Relaxed structures from a DFT study of these cases:
- an O vacancy with added H near the interface of HfO2/SiO2 on Si(001) (model 2)
- an O vacancy near the interface of HfO2/SiO2 on Si(001) (model 2)

They can include metastable forms and reference structures, such as a clean host or a free molecule. Learned potentials proposed many of the starting structures, and made any amorphous part.

A periodic cell (H5Hf33O129Si122, net moment 1 μB), relaxed in r2SCAN:
289
Lattice="10.8885 0 0 0 10.8885 0 -0.2638 -0.329 39.0348" pbc="T T T"
O 7.944 7.999 0.177
O 2.737 8.08 0.229
O 2.655 2.586 0.335
Si 9.017 9.188 0.538
Si 7.347 1.639 0.614
Si 1.649 6.903 0.568
Si 1.564 1.435 0.724
Si 8.964 3.451 0.697
Si 6.832 6.892 0.659
Si 3.838 9.203 0.716
Si 3.738 3.723 0.777
Si 10.773 8.034 1.71
Si 5.456 2.536 1.832
Si 10.76 2.547 1.94
Si 8.02 5.25 1.888
Si 2.613 5.326 2.047
Si 2.664 10.738 2.02
Si 8.086 10.773 2.02
Si 5.359 8.046 2.06
Si 9.456 6.652 3.176
Si 1.21 9.35 3.242
Si 4.085 1.219 3.291
Si 6.685 3.932 3.302
Si 1.198 3.958 3.321
Si 9.507 1.164 3.373
Si 4.013 6.645 3.385
Si 6.69 9.45 3.377
Si 2.654 2.591 4.612
Si 8.086 2.571 4.645
Si 2.594 8.024 4.646
Si 8.107 8.018 4.604
Si 5.356 5.267 4.71
Si 10.754 5.33 4.657
Si 10.832 10.691 4.708
Si 5.34 10.771 4.743
Si 1.318 1.21 5.999
Si 6.73 1.241 6.048
Si 3.977 3.927 6.049
Si 9.419 3.947 6.019
Si 1.253 6.663 6.018
Si 6.742 6.662 5.998
Si 3.953 9.381 6.034
Si 9.436 9.351 6.039
Si 10.82 2.575 7.34
Si 5.365 2.587 7.409
Si 2.616 5.31 7.384
Si 8.072 5.307 7.386
Si 5.351 8.011 7.354
Si 10.797 8.002 7.401
Si 2.627 10.75 7.406
Si 8.074 10.74 7.383
Si 9.453 1.224 8.715
Si 1.264 3.938 8.734
Si 3.991 6.668 8.745
Si 6.702 9.37 8.73
Si 4.004 1.214 8.75
Si 6.724 3.964 8.768
Si 9.428 6.652 8.759
Si 1.26 9.377 8.755
Si 2.647 2.593 10.084
Si 8.127 2.604 10.096
Si 5.351 5.32 10.119
Si 10.778 5.278 10.104
Si 2.641 8.039 10.122
Si 8.066 8.025 10.107
Si 5.348 10.723 10.096
Si 10.755 10.718 10.088
Si 1.257 1.201 11.367
Si 6.756 1.202 11.383
Si 1.24 6.657 11.431
Si 4.013 3.938 11.471
Si 9.461 3.947 11.538
Si 6.709 6.687 11.487
Si 3.999 9.4 11.512
Si 9.395 9.383 11.502
Si 2.579 -0.085 12.785
Si -0.014 2.509 12.808
Si 5.436 2.533 12.752
Si 2.609 5.318 12.779
Si 10.771 7.997 12.825
Si 8.019 10.774 12.849
Si 8.048 5.332 12.871
Si 5.388 8.062 12.888
Si 3.984 1.277 14.106
Si 3.966 6.675 14.149
Si 1.239 9.409 14.133
Si 9.452 1.202 14.172
Si 1.377 3.854 14.163
Si 6.711 3.891 14.196
Si 9.381 6.716 14.267
Si 6.648 9.507 14.326
Si 4.934 4.916 15.327
Si 10.592 4.981 15.297
Si 3.352 3.135 15.419
Si 2.787 8.247 15.441
Si 8.356 2.785 15.51
Si 10.572 10.517 15.499
Si 8.262 8.388 15.608
Si 4.899 10.601 15.603
O 9.45 3.953 15.846
O 3.865 9.371 15.977
O 9.465 9.413 16.045
O 0.581 5.356 16.599
H 0.321 0.24 16.695
O 2.038 7.584 16.736
H 5.259 5.231 16.752
O 5.12 0.51 17.027
O 7.947 2.172 16.973
O 3.655 2.716 17.006
O 7.48 7.985 16.996
Si 1.218 6.456 17.538
Si 4.613 1.78 17.922
O -0.026 7.122 18.316
Si 7.563 2.767 18.462
O 2.213 5.604 18.514
O 5.959 2.394 18.615
H 7.57 6.09 18.587
Si 7.464 7.548 18.55
O 3.592 1.464 19.172
O 3.428 7.733 19.28
O 6.117 8.022 19.347
O 8.719 8.234 19.364
O 8.609 2.171 19.585
O 4.489 10.04 19.553
Si 10.242 7.712 19.675
Si 2.996 6.237 19.758
Si 4.707 8.502 19.948
O 4.332 5.475 20.213
Si 3.688 0.329 20.288
O 0.433 8.671 20.335
O 10.521 3.808 20.603
O 9.908 6.479 20.735
Si 9.662 2.43 20.837
O 2.232 10.687 20.885
O 10.727 1.149 20.983
O 6.903 5.718 21.02
O 1.932 6.433 20.985
Si 5.418 5.196 21.384
O 4.318 8.338 21.528
O 4.491 0.757 21.613
O 5.388 3.623 21.708
Hf 1.894 8.466 21.708
O 6.906 10.446 21.701
Si 1.03 0.515 21.876
Hf 0.289 5.19 21.912
Hf 8.311 6.659 21.997
O 8.784 2.46 22.212
O 9.111 8.651 22.223
Si 5.669 0.239 22.549
Si 7.716 9.393 22.647
O 6.839 7.992 22.733
O 0.675 9.995 22.66
O 1.72 1.524 22.886
O 5.053 5.826 22.878
O 0.547 7.353 23.017
O 0.056 3.591 23.065
O 9.307 5.379 23.059
O 2.071 4.979 23.217
O 6.144 1.506 23.458
O 2.876 8.19 23.525
Hf 5.403 3.483 23.654
Hf 4.898 7.766 23.664
O 5.389 10.029 23.746
Hf 9.161 3.323 23.961
O 8.196 10.14 24.004
Hf 1.667 3.114 24.134
Hf 10.369 8.899 24.062
O 3.71 2.688 24.343
O 7.209 3.977 24.273
Hf 1.947 6.566 24.514
O 8.939 7.742 24.969
Hf 6.721 0.368 25.232
O -0.086 2.394 25.247
O 3.797 6.591 25.229
O 8.285 1.86 25.303
O 6.152 7.49 25.327
O 0.616 5.237 25.372
O 0.112 10.283 25.426
O 0.645 7.847 25.657
O 5.203 4.334 25.851
O 9.096 4.457 25.962
O 5.845 1.918 26.147
O 2.084 3.375 26.148
Hf 9.942 6.332 26.119
Hf 9.823 0.829 26.309
Hf 7.174 3.577 26.398
Hf 3.924 2.659 26.454
Hf 7.457 8.533 26.515
O 5.743 10.005 26.47
O 8.242 10.441 26.519
Hf 5.157 6.244 26.768
Hf 0.25 3.716 27.038
O 3.314 0.868 27.207
Hf 1.228 9.439 27.171
O 3.102 8.714 27.306
O 6.841 5.208 27.535
O 8.944 7.526 27.498
O 9.748 2.327 27.702
O 0.055 0.035 27.905
O -0.156 5.565 27.872
O 6.214 7.736 27.895
Hf 4.527 10.051 28.16
O 7.25 2.771 28.305
O 3.813 6.088 28.254
O 3.868 3.362 28.355
O 1.139 2.679 28.521
O 0.758 8.055 28.522
O 6.472 10.047 29.115
Hf 2.837 1.696 29.171
O 2.371 10.231 29.202
Hf 9.926 7.108 29.3
Hf 2.729 7.595 29.253
O 4.654 0.815 29.377
Hf 10.488 1.368 29.455
Hf 7.17 4.464 29.527
O 8.615 0.701 29.611
Hf 6.622 1.244 29.567
O 8.88 5.416 29.744
O 4.415 8.554 29.688
Hf 4.107 4.643 30.013
O 5.902 5.962 30.004
Hf 6.364 8.054 29.955
O 8.507 8.353 30.11
O 5.675 3.142 30.274
O 1.421 1.229 30.531
O 2.69 5.937 30.515
O 2.908 3.148 30.836
O 10.492 10.398 30.795
O 10.464 2.838 31.041
O -0.159 6.433 31.006
O 1.869 8.195 31.059
Hf 1.624 10.164 31.189
Hf 8.515 10.263 31.232
O 7.852 3.794 31.381
O 7.044 1.082 31.503
Hf 9.697 4.71 31.575
O 6.747 9.201 31.69
Hf 1.358 2.693 32.035
O 4.932 4.674 32.15
O 3.375 10.406 32.052
Hf 1.559 6.512 32.247
Hf 6.166 2.832 32.329
O 0.805 4.57 32.487
O 5.431 7.364 32.534
O 1.108 0.702 32.922
O 4.755 1.559 32.939
Si 4.759 5.972 33.136
Si 6.179 8.695 33.131
O 8.855 10.315 33.206
Si 4.192 0.104 33.304
O 9.008 5.394 33.28
O 3.202 6.255 33.346
O 0.589 7.611 33.575
O 5.254 9.848 33.778
O 6.61 3.329 34.179
O 7.406 8.401 34.156
Si 1.658 0.898 34.432
O 1.586 2.599 34.377
O 5.628 5.763 34.472
O 3.143 0.321 34.566
Si 8.549 9.518 34.582
Si 9.254 5.154 34.846
O 10.195 3.815 34.991
Si 0.05 7.65 35.082
Si 6.421 4.55 35.196
O 9.916 8.903 35.219
Si 0.806 3.566 35.517
O 10.062 6.364 35.517
O 0.742 0.389 35.646
O 1.644 4.902 35.738
O 7.892 5.002 35.693
O 7.895 10.39 35.802
O 1.35 7.553 36.086
O 5.503 4.258 36.492
Si 1.943 6.173 36.722
O 0.734 2.667 36.859
O 3.561 6.187 36.904
Si 0.218 1.132 36.999
O 9.506 1.094 37.083
Si 8.337 -0.017 37.277
Si 4.69 5.189 37.529
O 7.106 0.68 38.096
O 1.159 5.886 38.13
O 8.984 9.653 38.156
O 0.836 0.458 38.323
H 9.078 3.513 38.348
O 3.926 4.122 38.447
O 5.757 6.066 38.371
H 4.205 9.472 38.546

A periodic cell (H5Hf33O129Si122, net moment 1 μB), relaxed in r2SCAN:
289
Lattice="10.8885 0 0 0 10.8885 0 -0.2638 -0.329 39.0348" pbc="T T T"
O 7.947 7.984 0.182
O 2.74 8.064 0.239
O 2.659 2.573 0.339
Si 9.019 9.174 0.542
Si 7.349 1.625 0.623
Si 1.649 6.889 0.576
Si 1.569 1.421 0.723
Si 8.967 3.435 0.705
Si 6.836 6.878 0.665
Si 3.842 9.186 0.723
Si 3.742 3.71 0.779
Si 10.773 8.019 1.717
Si 5.458 2.521 1.838
Si 10.764 2.528 1.945
Si 8.023 5.234 1.894
Si 2.666 10.723 2.023
Si 8.088 10.756 2.027
Si 2.615 5.31 2.051
Si 5.363 8.029 2.067
Si 9.459 6.634 3.183
Si 1.213 9.334 3.248
Si 4.087 1.202 3.296
Si 1.202 3.939 3.326
Si 6.688 3.914 3.308
Si 9.512 1.145 3.378
Si 4.016 6.626 3.39
Si 6.694 9.431 3.386
Si 2.657 2.571 4.619
Si 8.089 2.55 4.65
Si 8.109 7.997 4.613
Si 5.358 5.247 4.716
Si 10.756 5.31 4.664
Si 2.597 8.006 4.651
Si 10.835 10.671 4.715
Si 5.342 10.752 4.749
Si 1.321 1.189 6.006
Si 9.422 3.925 6.026
Si 1.257 6.643 6.023
Si 6.745 6.639 6.007
Si 9.44 9.33 6.046
Si 3.955 9.36 6.041
Si 6.734 1.22 6.054
Si 3.98 3.906 6.056
Si 10.822 2.551 7.348
Si 5.369 2.566 7.416
Si 2.618 5.289 7.39
Si 8.073 5.281 7.395
Si 5.353 7.988 7.361
Si 10.802 7.981 7.409
Si 2.63 10.728 7.414
Si 8.075 10.717 7.39
Si 9.455 1.199 8.723
Si 1.267 3.914 8.739
Si 6.705 9.345 8.738
Si 4.01 1.191 8.756
Si 6.726 3.937 8.781
Si 3.993 6.645 8.752
Si 9.432 6.627 8.764
Si 1.263 9.355 8.765
Si 2.652 2.57 10.087
Si 8.127 2.57 10.11
Si 5.351 5.297 10.128
Si 10.778 5.251 10.109
Si 2.645 8.016 10.13
Si 8.07 7.997 10.112
Si 5.352 10.698 10.103
Si 10.755 10.695 10.1
Si 1.261 1.181 11.372
Si 6.76 1.163 11.403
Si 1.242 6.63 11.433
Si 4.014 3.913 11.478
Si 9.463 3.918 11.544
Si 6.715 6.661 11.495
Si 4.005 9.377 11.522
Si 9.395 9.353 11.512
Si -0.008 2.488 12.816
Si 5.438 2.506 12.757
Si 2.608 5.296 12.783
Si 10.774 7.966 12.829
Si 2.578 10.779 12.789
Si 8.043 5.292 12.878
Si 5.404 8.044 12.898
Si 8.02 10.727 12.877
Si 3.979 1.258 14.105
Si 3.98 6.651 14.137
Si 1.241 9.379 14.137
Si 9.462 1.17 14.17
Si 1.37 3.845 14.177
Si 6.711 3.851 14.215
Si 9.385 6.671 14.261
Si 6.658 9.457 14.382
Si 4.936 4.896 15.328
Si 10.576 4.949 15.325
Si 3.342 3.128 15.406
Si 2.806 8.221 15.426
Si 8.36 2.733 15.522
Si 10.569 10.479 15.504
Si 8.286 8.296 15.65
Si 4.89 10.592 15.61
O 9.44 3.91 15.856
O 3.865 9.356 15.984
O 9.458 9.377 16.061
H 0.311 0.2 16.706
O 0.508 5.355 16.651
O 2.07 7.524 16.7
H 5.244 5.211 16.753
O 5.089 0.525 17.028
O 7.993 2.074 16.964
O 3.613 2.726 17
O 7.636 7.802 17.098
Si 1.187 6.475 17.536
Si 4.596 1.817 17.912
O -0.024 7.275 18.239
H 7.318 10.06 18.227
Si 7.526 1.819 18.507
O 5.976 2.452 18.532
Si 7.469 8.626 18.499
O 2.124 5.624 18.56
O 3.605 1.514 19.186
O 3.564 7.653 19.168
O 6.195 8.126 19.409
O 8.777 8.376 19.447
O 4.42 10.05 19.507
O 8.649 2.389 19.557
Si 10.3 7.809 19.642
Si 3.003 6.244 19.747
Si 4.711 8.524 19.918
O 4.266 5.379 20.215
Si 3.683 0.358 20.28
O 0.508 8.736 20.318
O 10.605 3.855 20.63
O 9.973 6.536 20.645
Si 9.702 2.504 20.824
O 2.234 -0.142 20.902
O 10.724 1.185 20.942
O 6.867 5.709 20.878
O 1.974 6.526 20.991
Si 5.419 5.162 21.33
O 4.27 8.366 21.485
O 4.525 0.752 21.589
O 5.426 3.597 21.694
Hf 1.923 8.523 21.743
O 6.941 10.465 21.69
Hf 8.287 6.694 21.795
Si 1.014 0.566 21.868
Hf 0.302 5.282 21.91
O 8.826 2.505 22.199
O 9.126 8.662 22.226
Si 5.696 0.249 22.539
Si 7.727 9.393 22.645
O 6.844 7.992 22.671
O 0.668 10.051 22.666
O 5.085 5.817 22.83
O 1.671 1.609 22.868
O 9.237 5.463 22.937
O 0.568 7.397 23.026
O 0.038 3.737 23.125
O 2.09 5.041 23.216
O 6.148 1.52 23.454
O 2.913 8.231 23.549
Hf 5.404 3.513 23.639
Hf 4.927 7.756 23.648
O 5.419 10.026 23.721
Hf 9.144 3.377 23.951
O 8.197 10.141 24.005
Hf 1.661 3.178 24.137
Hf 10.361 8.927 24.062
O 3.707 2.727 24.332
O 7.202 4.006 24.274
Hf 1.966 6.608 24.528
O 8.952 7.792 25.015
Hf 6.729 0.392 25.227
O -0.084 2.437 25.243
O 3.83 6.59 25.207
O 8.291 1.892 25.288
O 6.167 7.518 25.314
O 0.644 5.284 25.4
O 0.113 10.315 25.423
O 0.657 7.886 25.665
O 5.212 4.352 25.863
O 9.102 4.508 25.94
O 5.852 1.939 26.143
Hf 9.959 6.374 26.143
O 2.09 3.399 26.15
Hf 9.831 0.867 26.299
Hf 3.929 2.681 26.445
Hf 7.179 3.603 26.396
Hf 7.472 8.563 26.513
O 5.748 10.03 26.46
O 8.247 10.479 26.517
Hf 5.171 6.268 26.767
Hf 0.257 3.745 27.04
O 3.315 0.887 27.198
Hf 1.233 9.471 27.17
O 3.106 8.732 27.299
O 6.854 5.235 27.534
O 8.942 7.552 27.523
O 9.749 2.362 27.697
O 0.059 0.068 27.9
O -0.159 5.587 27.891
O 6.215 7.762 27.888
Hf 4.532 10.069 28.15
O 3.816 6.11 28.244
O 7.252 2.795 28.302
O 3.871 3.379 28.35
O 1.142 2.704 28.52
O 0.759 8.082 28.52
O 6.477 10.066 29.106
Hf 2.84 1.714 29.163
Hf 2.732 7.616 29.247
O 2.373 10.25 29.193
Hf 9.931 7.138 29.316
O 4.657 0.833 29.368
Hf 10.489 1.394 29.451
Hf 7.174 4.487 29.527
O 8.618 0.723 29.608
Hf 6.625 1.264 29.56
O 4.418 8.575 29.682
O 8.875 5.451 29.758
Hf 6.367 8.077 29.949
Hf 4.109 4.66 30.007
O 5.901 5.983 29.998
O 8.51 8.381 30.123
O 5.678 3.161 30.27
O 1.423 1.249 30.524
O 2.694 5.957 30.508
O 2.912 3.166 30.832
O 10.493 10.419 30.792
O 10.468 2.858 31.039
O -0.157 6.452 31.017
O 1.87 8.213 31.055
Hf 1.626 10.184 31.182
Hf 8.516 10.286 31.234
O 7.855 3.809 31.378
O 7.044 1.1 31.497
Hf 9.698 4.728 31.579
O 6.741 9.225 31.685
Hf 1.362 2.71 32.032
O 3.377 10.422 32.047
O 4.937 4.691 32.146
Hf 1.566 6.528 32.246
Hf 6.167 2.848 32.325
O 0.811 4.586 32.487
O 5.434 7.379 32.533
O 1.109 0.716 32.915
O 4.755 1.575 32.935
Si 4.765 5.987 33.134
Si 6.18 8.713 33.127
O 8.857 10.33 33.209
Si 4.193 0.119 33.3
O 9.008 5.402 33.286
O 3.208 6.268 33.345
O 0.598 7.617 33.584
O 5.255 9.864 33.777
O 7.408 8.413 34.149
O 6.614 3.342 34.175
Si 1.657 0.908 34.427
O 1.583 2.608 34.377
O 5.632 5.776 34.471
O 3.143 0.334 34.562
Si 8.552 9.526 34.58
Si 9.253 5.161 34.853
O 10.192 3.821 34.997
Si 0.054 7.655 35.087
Si 6.421 4.559 35.194
O 9.918 8.908 35.217
Si 0.804 3.569 35.52
O 10.062 6.37 35.523
O 0.741 0.394 35.639
O 1.643 4.904 35.743
O 7.89 5.01 35.699
O 7.898 10.389 35.806
O 1.35 7.555 36.098
O 5.498 4.261 36.486
Si 1.941 6.172 36.73
O 0.733 2.667 36.86
O 3.558 6.184 36.916
Si 0.222 1.129 36.998
O 9.51 1.086 37.092
Si 8.341 -0.026 37.283
Si 4.689 5.183 37.532
O 7.109 0.668 38.104
O 1.156 5.878 38.136
O 8.985 9.641 38.161
O 0.845 0.45 38.318
H 9.082 3.496 38.356
O 3.931 4.109 38.45
O 5.758 6.055 38.377
H 4.21 9.452 38.552

A periodic cell (H5Hf33O129Si122, net moment 1 μB), relaxed in r2SCAN:
289
Lattice="10.8885 0 0 0 10.8885 0 -0.2638 -0.329 39.0348" pbc="T T T"
O 7.949 7.993 0.181
O 2.742 8.074 0.235
O 2.66 2.582 0.338
Si 9.022 9.183 0.542
Si 7.352 1.634 0.62
Si 1.653 6.898 0.574
Si 1.569 1.43 0.724
Si 8.97 3.445 0.703
Si 6.837 6.887 0.662
Si 3.844 9.196 0.721
Si 3.743 3.719 0.78
Si 10.777 8.028 1.715
Si 5.461 2.53 1.836
Si 10.766 2.54 1.944
Si 8.025 5.244 1.892
Si 2.669 10.733 2.023
Si 8.091 10.766 2.025
Si 2.618 5.32 2.051
Si 5.365 8.04 2.064
Si 9.46 6.646 3.181
Si 1.215 9.345 3.246
Si 4.089 1.213 3.295
Si 6.69 3.926 3.306
Si 1.204 3.951 3.326
Si 9.513 1.157 3.377
Si 4.019 6.638 3.389
Si 6.696 9.442 3.383
Si 2.66 2.584 4.617
Si 8.091 2.563 4.648
Si 2.599 8.018 4.649
Si 8.112 8.01 4.611
Si 5.362 5.26 4.715
Si 10.759 5.323 4.662
Si 10.838 10.684 4.713
Si 5.345 10.764 4.748
Si 1.324 1.202 6.005
Si 9.424 3.938 6.024
Si 1.259 6.657 6.022
Si 6.747 6.653 6.005
Si 9.442 9.344 6.045
Si 3.958 9.373 6.039
Si 6.736 1.234 6.053
Si 3.983 3.92 6.055
Si 10.824 2.566 7.346
Si 5.371 2.58 7.415
Si 2.621 5.303 7.388
Si 8.077 5.296 7.393
Si 5.355 8.002 7.359
Si 10.805 7.996 7.407
Si 2.633 10.742 7.413
Si 8.079 10.733 7.388
Si 9.458 1.215 8.722
Si 1.269 3.93 8.736
Si 6.708 9.361 8.734
Si 4.011 1.206 8.755
Si 6.729 3.953 8.779
Si 9.435 6.642 8.762
Si 3.995 6.661 8.751
Si 1.266 9.37 8.765
Si 2.651 2.585 10.086
Si 8.132 2.588 10.109
Si 5.355 5.313 10.124
Si 10.783 5.268 10.108
Si 2.648 8.031 10.132
Si 8.074 8.015 10.107
Si 5.355 10.714 10.101
Si 10.759 10.712 10.099
Si 1.261 1.199 11.376
Si 6.763 1.18 11.399
Si 1.244 6.647 11.436
Si 4.016 3.929 11.473
Si 9.467 3.937 11.544
Si 6.716 6.682 11.488
Si 4.009 9.394 11.521
Si 9.399 9.37 11.509
Si 2.584 -0.091 12.789
Si -0.007 2.507 12.823
Si 5.439 2.522 12.751
Si 2.615 5.31 12.781
Si 10.775 7.987 12.831
Si 8.049 5.32 12.871
Si 5.407 8.06 12.895
Si 8.023 10.745 12.872
Si 3.987 1.274 14.108
Si 3.984 6.667 14.136
Si 1.247 9.398 14.136
Si 9.46 1.185 14.175
Si 1.383 3.859 14.18
Si 6.713 3.878 14.194
Si 9.383 6.698 14.267
Si 6.662 9.477 14.375
Si 4.944 4.913 15.326
Si 10.585 4.973 15.31
Si 3.358 3.139 15.417
Si 2.81 8.236 15.426
Si 8.353 2.763 15.505
Si 10.582 10.504 15.505
Si 4.9 10.604 15.611
Si 8.288 8.336 15.658
O 9.45 3.928 15.831
O 3.872 9.368 15.979
O 9.473 9.403 16.06
O 0.509 5.37 16.643
H 0.331 0.227 16.702
H 5.268 5.229 16.748
O 2.075 7.538 16.702
O 5.105 0.523 17.033
O 7.947 2.157 16.972
O 3.652 2.733 17.006
O 7.622 7.89 17.111
Si 1.191 6.485 17.532
Si 4.612 1.803 17.925
O -0.021 7.28 18.239
H 7.34 10.133 18.289
Si 7.567 2.787 18.449
O 2.125 5.622 18.55
Si 7.482 8.695 18.526
O 5.963 2.414 18.607
O 3.596 1.501 19.181
O 3.598 7.623 19.158
O 6.214 8.164 19.426
O 8.793 8.404 19.452
O 4.395 10.036 19.502
O 8.61 2.207 19.582
Si 10.303 7.812 19.642
Si 3.008 6.228 19.742
Si 4.715 8.519 19.92
O 4.256 5.346 20.218
Si 3.674 0.349 20.28
O 0.516 8.73 20.323
O 10.535 3.83 20.613
O 9.966 6.531 20.635
Si 9.669 2.455 20.833
O 2.229 -0.151 20.91
O 6.857 5.704 20.875
O 10.718 1.165 20.968
O 1.972 6.513 20.98
Si 5.412 5.148 21.333
O 4.263 8.354 21.484
O 4.523 0.738 21.586
O 5.438 3.583 21.696
Hf 1.924 8.506 21.745
O 6.938 10.447 21.693
Hf 8.284 6.682 21.792
Si 1.014 0.547 21.883
Hf 0.286 5.252 21.89
O 8.8 2.476 22.212
O 9.122 8.646 22.231
Si 5.692 0.233 22.537
Si 7.722 9.376 22.65
O 6.84 7.973 22.674
O 0.67 10.03 22.677
O 5.077 5.803 22.831
O 1.677 1.586 22.884
O 9.238 5.443 22.925
O 0.564 7.377 23.021
O 0.033 3.702 23.1
O 2.076 5.022 23.201
O 6.14 1.502 23.456
Hf 5.405 3.495 23.64
O 2.909 8.213 23.553
Hf 4.922 7.742 23.651
O 5.412 10.009 23.72
Hf 9.143 3.359 23.953
O 8.188 10.121 24.013
Hf 1.655 3.167 24.135
Hf 10.361 8.905 24.062
O 3.702 2.723 24.332
O 7.202 3.993 24.277
Hf 1.96 6.585 24.519
O 8.948 7.771 25.013
Hf 6.724 0.377 25.228
O -0.091 2.422 25.239
O 3.822 6.568 25.207
O 8.287 1.876 25.29
O 6.16 7.504 25.315
O 0.635 5.258 25.385
O 0.108 10.293 25.427
O 0.655 7.863 25.661
O 5.21 4.338 25.864
O 9.098 4.491 25.943
O 5.847 1.926 26.144
Hf 9.957 6.357 26.142
O 2.083 3.383 26.15
Hf 9.827 0.849 26.299
Hf 3.925 2.671 26.445
Hf 7.176 3.588 26.398
Hf 7.471 8.548 26.51
O 5.744 10.015 26.46
O 8.243 10.464 26.522
Hf 5.166 6.254 26.767
Hf 0.251 3.729 27.039
O 3.315 0.877 27.2
Hf 1.23 9.455 27.171
O 3.104 8.72 27.299
O 6.85 5.221 27.535
O 8.94 7.535 27.521
O 9.745 2.345 27.697
O 0.057 0.054 27.9
O -0.155 5.572 27.886
O 6.215 7.749 27.886
O 3.815 6.098 28.247
Hf 4.529 10.058 28.151
O 7.25 2.782 28.304
O 3.868 3.369 28.35
O 1.138 2.69 28.52
O 0.757 8.067 28.519
O 6.475 10.056 29.106
Hf 2.839 1.705 29.163
Hf 2.731 7.607 29.249
O 2.37 10.232 29.194
Hf 9.929 7.125 29.315
O 4.653 0.82 29.372
Hf 10.488 1.38 29.452
Hf 7.172 4.476 29.528
O 8.615 0.713 29.611
Hf 6.622 1.253 29.563
O 4.418 8.563 29.682
O 8.878 5.434 29.754
Hf 6.367 8.066 29.947
Hf 4.108 4.652 30.008
O 5.902 5.974 30
O 8.51 8.37 30.12
O 5.675 3.151 30.271
O 1.424 1.237 30.525
O 2.693 5.947 30.51
O 2.91 3.158 30.831
O 10.492 10.409 30.793
O 10.467 2.846 31.04
O -0.159 6.441 31.016
O 1.868 8.203 31.056
Hf 1.625 10.173 31.184
Hf 8.514 10.276 31.235
O 7.853 3.8 31.379
O 7.04 1.09 31.5
Hf 9.697 4.716 31.578
O 6.743 9.211 31.686
Hf 1.361 2.7 32.032
O 3.376 10.411 32.048
O 4.935 4.683 32.147
Hf 1.563 6.518 32.247
Hf 6.164 2.84 32.326
O 0.809 4.575 32.486
O 5.43 7.372 32.537
O 1.109 0.709 32.918
O 4.75 1.569 32.934
Si 4.762 5.978 33.136
Si 6.179 8.704 33.128
O 8.855 10.324 33.209
Si 4.191 0.111 33.3
O 9.008 5.395 33.284
O 3.204 6.258 33.347
O 0.594 7.612 33.58
O 5.256 9.859 33.776
O 6.61 3.332 34.177
O 7.406 8.407 34.152
Si 1.658 0.903 34.429
O 1.586 2.603 34.377
O 5.631 5.767 34.472
O 3.143 0.325 34.563
Si 8.55 9.521 34.582
Si 9.254 5.155 34.851
O 10.195 3.817 34.995
Si 0.052 7.651 35.085
Si 6.422 4.552 35.195
O 9.917 8.904 35.217
Si 0.807 3.567 35.519
O 10.062 6.365 35.521
O 0.742 0.391 35.643
O 1.645 4.903 35.742
O 7.892 5.002 35.697
O 7.898 10.389 35.806
O 1.35 7.553 36.093
O 5.501 4.259 36.49
Si 1.944 6.173 36.726
O 0.736 2.667 36.86
O 3.562 6.186 36.91
Si 0.222 1.131 36.999
O 9.51 1.091 37.088
Si 8.342 -0.021 37.281
Si 4.692 5.188 37.531
O 7.111 0.675 38.102
O 1.161 5.883 38.135
O 8.988 9.649 38.16
O 0.843 0.456 38.322
H 9.085 3.506 38.354
O 5.761 6.063 38.373
O 3.931 4.119 38.451
H 4.212 9.463 38.55
